We ran B3LYP-D4/C-PCM with no outer waters on the aqueous [LaF(OH)(H2O)6]⁺ ion (distorted dodecahedral, singlet) and found that its d(La–F) is 2.355 Å, its La–O(hydroxo) bond length is 2.426 Å, its shortest La–OH2 bond length is 2.654 Å and its length of the longest lanthanum–water bond is 2.820 Å.
We ran rev-vdW-DF2 on adsorbed SiHOC(CF3)(CHC(CF3)(O)) on Cu(111) (remark: this method missed its lab check) and found that its formation energy, gas references H2O, CH4, SiH4, HF and H2 is 8.87 eV.
When the gas-phase dissociative ionization e⁻ + GaH2(NMe2) → GaH2 + NMe2⁺ + 2 e⁻ is calculated with B2GP-PLYP-D3(BJ)//ωB97X-D3(BJ) (remark: not checked against measurements; a ground state's spin is unsure; the ion is taken intact, though it has a lower isomer), the thermodynamic energy threshold E_thr at 0 K is 12.33 eV.
We ran r2SCAN with semicore states on an O atom (bonded to 3 In and 1 Ga at 1.93 to 2.31 Å) in InGaZnO4 quenched into the amorphous state at 270 K ps⁻¹ (defect-free, melt-quenched sample 8) (remark: such values missed their lab check; a learned potential made the glass) and found that its oxygen-17 quadrupolar coupling C_Q is -2.67 MHz.
When the gas-phase ion-pair formation e⁻ + MnOCl2 → MnOCl⁺ (rearranged) + Cl⁻ + e⁻ is calculated with B2GP-PLYP-D3(BJ)//ωB97X-D3(BJ) (remark: not checked against measurements; spin-contaminated; a ground state's spin is unsure), the thermodynamic energy threshold E_thr at 0 K is 8.66 eV.
We ran HSE06 on r2SCAN geometries on an O atom (bonded to 1 Ga and 3 Zn; 2.84 Å from the defect) at an O vacancy (charge 0; the missing O was bonded to 1 In and 3 Zn; nearest metals Zn at 1.5 Å, Zn at 1.7 Å, Zn at 1.8 Å, In at 2.3 Å and Zn at 3.3 Å) in amorphous indium gallium zinc oxide with an atomic ratio of In:Ga:Zn = 1:1:4 (remark: such values missed their lab check; a learned potential made the glass) and found that its oxygen-17 quadrupolar coupling C_Q is -2.85 MHz.
When a neutral Sr atom interacting with a neutral Sn atom in vacuum (lowest electronic state found, head-on collision, vs. center-of-mass energy) is calculated with scalar-relativistic r2SCAN (remark: not checked against measurements), the classical turning point at 1000 eV is 0.692 Å and the classical turning point at 3000 eV is 0.4862 Å.
When zinc-vacancy-assisted migration of zinc-site copper in wurtzite ZnO (P63mc) (path: the lowest for long-range travel within one plane, charge -2) is calculated with hybrid DFT (HSE06) (remark: a rival form or path lies close; not checked against measurements), the activation volume for migration (positive when the barrier increases with pressure) is -5.4 Å^3.
When H elimination from adsorbed cyclo[CCHCHCHCH] to adsorbed cyclo[CCCHCHCH] plus adsorbed H on the Al-terminated Al3Ta(110) surface is calculated with harmonic transition-state theory on rev-vdW-DF2 (remark: this method missed its lab check on barriers), the log10 of the rate constant of the forward reaction in s⁻¹ at 200 °C is 2.0, the log10 of the rate constant of the forward reaction in s⁻¹ at 300 °C is 3.9, the log10 of the rate constant of the forward reaction in s⁻¹ at 400 °C is 5.3 and the 300 °C reverse rate constant per site at unit coverages, log10(k/s⁻¹) is 7.7.
When the reaction GeH4 → GeH3* + H* (with the H going to the surface's O, opening one of the surface's Si-O bonds) on amorphous SiO2 with 4.1 OH per nm² (1.45 nm² cell, gas at 10 Pa) is calculated with transition-state theory on r2SCAN+rVV10 (remark: this method missed its lab check on sticking probabilities; one patch of a glass that a learned potential made; the reference surface relaxed to a lower form; the slab has a lower form; with estimated vibrations), the log10 of the forward prefactor in s⁻¹ at 250 °C, with the adsorbed state as the initial state is 11.3 and the log10 of the rate constant from the adsorbed state in s⁻¹ at 250 °C is -11.1.
When the band of the scissor of NH2 bonded to N and Ru (one mode per cell) at the reacting site after the step N2H4 → NHNH2* + H* (N2H4 dissociates at a bond to H) on Ru(0001) with no preadsorbed species (cell area 1.0 nm²) is calculated with DFT (PBEsol) (remark: such values missed their lab check in r2SCAN+rVV10; the product may have lower forms), the harmonic frequency is 1520 cm-1.
When Zn(Si) in 4H-SiC (4H polytype, charge +1, spin 3/2, on the hexagonal site of Si, about C3v symmetry, nucleus: Si with 4 C at 1.87 to 1.89 Å, 1.87 Å from the atom with the most spin, mean of 3 alike) is calculated with hybrid DFT (HSE06) (remark: the isotropic part lacks core polarization), the ²⁹Si A-tensor principal component of least magnitude is 6.62 MHz, the ²⁹Si A-tensor principal component of second-largest magnitude is 8.17 MHz and the silicon-29 hyperfine interaction along the principal axis of strongest coupling is 8.27 MHz.
We ran HSE06 (partly with r2SCAN force constants) + T-matrix and Boltzmann transport on H(P) in zinc-blende InP (charge state +2, off-center H, free-carrier scattering neglected, defect concentration 1×10²⁰ cm⁻³) (remark: the same calculation in r2SCAN missed its lab check on dopants that give free carriers; the defect's scattering is probably a little low) and found that its relative lowering of the 300 K lattice thermal conductivity is 77 % and its additional thermal resistivity at 300 K is 47 m K/kW.
We ran r2SCAN-D4//ωB97X-D3(BJ) on the gas-phase dissociation YMe → Y + CH3 (remark: not checked against measurements; an atom's spin-orbit lowering may be too small) and found that its bond dissociation energy (BDE) at 0 K is 2.48 eV.
We ran r2SCAN+rVV10 on the reaction Sn (second layer) + Si (top layer) → Sn (top layer) + Si (second layer) (direct exchange between the top two layers; the two bonded atoms swap places directly, with no adatom or vacancy to help) on Si(001)-(2×1):H at an in-plane strain of +3.0% (2.51 nm² surface cell) and found that its ZPE correction to the barrier is -0.08 eV and its ΔE_ZPE of the reaction is -0.03 eV.
When gaseous SbO(OH)2 (name: dihydroxooxoantimony) is calculated with ωB97X-D3(BJ), the min. Sb-O distance (centre to ligand) is 1.933 Å, the longest Sb(center)–O(ligand) distance is 1.964 Å, the θ_min(O–Sb–O) is 94 ° and the largest O–Sb–O bond angle is 101 °.
When an ordered monolayer of the phosphonic acid C6H7O3P (R-PO(OH)2 → RPO3* + H2, R = phenyl) on bare (110)-oriented tungsten surface (coverage 3.54 molecules nm⁻², 1 per surface cell) is calculated with optB88-vdW on rev-vdW-DF2 geometries (remark: not checked against measurements; noisy by about 0.05 eV), the substrate work function before coating is 5.06 eV.
We ran optB88-vdW//rev-vdW-DF2 on adsorbed ZnF2 on Ir(111) (remark: the same calculation in rev-vdW-DF2 missed its lab check) and found that its binding energy to the surface (negative if bound) is -1.39 eV and its E_form (ref. Zn(s), HF(g), H2(g)) is -1.08 eV.
We ran LAK on r2SCAN geometries on an In atom (bonded to 5 O at 2.05 to 2.17 Å) in amorphous indium gallium zinc oxide with an atomic ratio of In:Ga:Zn = 2:1:1 (defect-free, melt-quenched sample 2) (remark: such values missed their lab check, which had only other elements; a learned potential made the glass; the sign means little, as η is near 1) and found that its C_Q(¹¹⁵In) is -169 MHz.
When an inhibitor layer of butanoic acid (bound by nPrCOOH + OH* → C4H7O2* + H2O) on non-crystalline HfO2 with 6.7 surface OH groups per square nanometer (1.19 nm² supercell) is calculated with HSE06-D3(BJ)//r2SCAN+rVV10 (remark: r2SCAN+rVV10 missed its lab check on layers' densities and losses; one patch of a glass that a learned potential made), the θ_sat, until sites run out or further molecules gain over 1.0 eV less than the first is 5.0 molecules per nm².
When an O atom (bonded to 4 Al at 1.82 to 1.94 Å; 5.8 Å into the amorphous Al2O3 from the interface) in a stack of Al2O3 on Ga-terminated GaAs(001) is calculated with PBEsol ΔSCF on HSE06 geometries (remark: atoms' shifts narrowly missed their lab check; one small model of the interface), the O 1s core-level shift with respect to the mean binding energy in the a-Al2O3 interior is 0.61 eV, the initial-state (IS) term of the O 1s core-level shift (CLS) with the mean line inside the amorphous Al2O3 taken as zero is 0.59 eV and the electronic relaxation contribution to the O 1s BE shift from the average over interior oxygen atoms of the amorphous Al2O3 is 0.02 eV.
We ran scalar-relativistic r2SCAN on a neutral Tc atom interacting with a neutral Hf atom in vacuum (spin-polarized (unrestricted), lowest state found) and found that its ⟨S²⟩ value at R = 0.8 Å is 0.76, its ⟨S²⟩ value at R = 0.9 Å is 0.75, its ⟨S²⟩ value at R = 1 Å is 0.75, its ⟨S²⟩ value at R = 1.1 Å is 0.75, its ⟨S²⟩ value at R = 1.2 Å is 0.75 and its ⟨S²⟩ value at R = 1.3 Å is 0.75.
We ran rev-vdW-DF2 on Nb(CH3O)2* on Si-terminated NbSi2(10-12) (remark: this method missed its lab check) and found that its reaction energy to form it from solid niobium and gaseous CH4, H2O and H2 is -0.48 eV.
When a twofold-coordinated O with a dangling bond (bonded to two Hf) near the a-HfO2/monolayer-WSe2 interface (1.2 Å into the amorphous HfO2 from interface 2, total charge 0, reaction: O-H → bare O + H on a nearby anion) is calculated with HISS (remark: one path at one site in one model; may include a change elsewhere in the stack; not checked against measurements), the activation energy of the forward reaction is 0.43 eV, the activation energy for the reverse reaction, Ea,r is 0.26 eV and the reaction energy is 0.17 eV.